Calculated properties

## Ag₂SnSe₃ (silver tin selenide), (010) surface slab, ~13 Å slab cut parallel to {110} of the cubic parent structure, with S occupying the outermost Se sites
DFT-PBEsol results
electron work function: 5.10 eV

## rhombohedral intermetallic Ba₂Sr₂Ca₃ [R-3m]
OFR2 results
density of states N(E) averaged over approximately E_F ± 0.4 eV: 1.473 states/eV per atom

## orthorhombic intermetallic U₄Co₃PtSn₂ [Amm2]
rVV10 results
remark: doubtful
ΔH_f: -0.35 eV per atom

## (11-20)-oriented hexagonal Ta₄C₂SbAs surface [P-6m2], slab thickness = 6.6 Å
r2SCAN+SOC results
density of states N(E) averaged over approximately E_F ± 0.2 eV: 0.518 states/eV per atom

## zinc-blende InN, substitutional Li on the In site (LiIn), substitution level 1/27
r2SCAN+rVV10 results
substitutional energy: 3.01 eV

## HfCo2B2 [I4/mmm], (100) surface, 3.4 Å film
mBEEF results
computed energy gap: 0.00 eV

## monoclinic VTaO₄ (vanadium tantalum oxide) [P2₁/c]
PBEsol+DMFT results
largest paramagnetic-state d-shell local moment at long times: 1.945 μB
largest unscreened (instantaneous) d-shell local moment: 2.153 μB

## trigonal Ba₃SrNb₂O₉ (barium strontium niobium oxide) [P-3m1]
DFT (LDA) results
computed largest gap near E_F: 2.944 eV
computed energy separation between the highest filled and lowest empty states: 2.944 eV

## Ta4V2C3 [P3m1]
r2SCAN-L results
density of states N(E) averaged over approximately E_F ± 0.4 eV: 0.394 states/eV per atom

## ScZrZn3, (010) film, about 13 Å thick (on the ordered crystal's own axes), with Mg for the outermost Sc
DFT-PBEsol results
density of states N(E) averaged over approximately E_F ± 0.2 eV: 0.621 states/eV per atom

## trigonal WNbSi₂C₄ [P3m1]
HISS results
density of states N(E) averaged over approximately E_F ± 0.2 eV: 0.236 states/eV per atom

## orthorhombic Y₃CTe [Cmcm]
r2SCAN+SOC results
remark: doubtful: it includes the strain energy of another functional's geometry
ΔH_f: -0.95 eV per atom

## monoclinic Hf₂ZrC₃ (hafnium zirconium carbide) [C2/m]
DFT-r2SCAN results
density of states N(E) averaged over approximately E_F ± 0.4 eV: 0.130 states/eV per atom

## monoclinic Hf₂ZrTiSe₈ (hafnium zirconium titanium selenide) [P2/m], atomically thin sheet, layer count 1
r2SCAN+D3(BJ) results
cleavage energy E_cl: 0.36 J/m²

## θ-Al2Cu [I4/mcm], Li substituting for Al, 6.25% Li
DFT-PBEsol results
density of states N(E) averaged over approximately E_F ± 0.4 eV: 0.346 states/eV per atom

## ZrHfS₂Se₂, substitutional Bi on the Se site (BiSe) (site 1 of 4) in a sheet, substitution level 1/12
DFT-PBEsol results
electron work function: 5.27 eV

## tetragonal La₂Ir₄RhGe₃ (lanthanum iridium rhodium germanide) [P-4m2], neutral La-on-Ir antisite (LaIr) (site 3 of 3), 30-atom simulation cell, with respect to the elemental phases
DFT-PBEsol results
E_f: 1.56 eV

## monoclinic intermetallic Ir₃Pt [C2/m], substitutional Ni on the Pt site (NiPt), substitution level 1/9
MACE-MPA-0 (machine-learned potential) results
substitutional energy: -0.24 eV

## (100)-oriented orthorhombic intermetallic Ag₄Cu surface [Cmcm], slab thickness = 7.9 Å
HSEsol results
remark: doubtful: it includes the strain energy of another functional's geometry
surface energy: 1.08 J/m²

## (100)-oriented tetragonal intermetallic TaCo₃ surface [I4/mmm], slab thickness = 5.4 Å
HISS results
remark: doubtful: it includes the strain energy of another functional's geometry
surface energy: 1.72 J/m²

## Rb2UO4 [I4/mmm], neutral Rb vacancy, 35-atom cell, from the pure elements
MACE-MPA-0 (machine-learned potential) results
E_f: 2.80 eV

## triclinic Ta₃ZrSi₄C₈ [P1]
DFT-r2SCAN results
average distance between Zr and its 5 nearest neighbours: 2.251 angstrom

## Cu2Ti3O8 [C2/m], neutral Ti vacancy (site 1 of 2), 26-atom cell
M08-SO results
remark: not the ground state; doubtful
computed largest gap near E_F: 4.099 eV

## trigonal PtTe₂ (platinum telluride) [P-3m1], substitutional Fe on the Pt site (FePt), substitution level 1/9
DFT-r2SCAN results
density of states N(E) averaged over approximately E_F ± 0.4 eV: 0.340 states/eV per atom